Computed values

Within detailed balance with unit sticking on RPBE//rev-vdW-DF2, AlF adsorbed on Al-terminated Ni2Al3(10-11) (remark: the same calculation in rev-vdW-DF2 missed its lab check on binding energies) is found to have a log10(k_des/s⁻¹) at 200 °C of -4.6, a log10(k_des/s⁻¹) at 300 °C of -1.1 and a log10(k_des/s⁻¹) at 400 °C of 1.4.